Computed values

the reaction HCl* → Cl* + H* on Si-terminated tetragonal WSi2(112) precovered with 7.2 N per nm², 1.24 nm² cell; rev-vdW-DF2 (remark: not checked against measurements; the surface itself rearranges; an adsorbed state may be short-lived); ΔE of reaction with adsorbates at infinite separation -1.81 eV
α-Al2O3 in R-3c, #167, Ca_Al-Ca_Al complex, charge -1, spin 1/2, about C1 symmetry, nucleus: Al with 6 O at 1.85 to 1.98 Å, 2.76 Å from the atom with the most spin; PBEsol on HSE06 geometries (remark: the isotropic part lacks core polarization); isotropic hyperfine parameter a for ²⁷Al -10.2 MHz; ²⁷Al anisotropic hyperfine constant b (A∥ = a + 2b) 0.62 MHz